Within DFT-PBE, a (010) slab of Ge2Sc2Se2Te3 (Cm) (11.4-Å-thick slab) (remark: doubtful: it includes the strain energy of another functional's geometry) is found to have a γ_surf of 0.13 J m-2.
Within DFT-PBEsol, the (110) surface of FeCoNiAl (P4mm) (6.1 Å film) is found to have a γ_surf of 2.01 J m-2.
Within MACE-MPA-0 (machine-learned potential), a (010) slab of ordered Zr0.5Ti0.5C (Pmmn) (9.1-Å-thick slab) is found to have a γ_surf of 2.03 J m-2.
A (100) slab of BaSi (Cmcm) (7.4-Å-thick slab) was studied in BLYP (remark: doubtful: it includes the strain energy of another functional's geometry), where its γ_surf equals 0.80 J m-2.